{"compound": "Ag-Cu-Al compound AgCuAl", "space_group": "P3m1, trigonal", "system": "+2.25% shear strain between [1-100] and [11-20]", "method": "PBEsol", "mean distance to the nearest neighbour [Å]": 2.590, "shortest distance from Cu to its first shell of neighbours [Å]": 2.528, "longest distance from Cu to its first shell of neighbours [Å]": 2.835}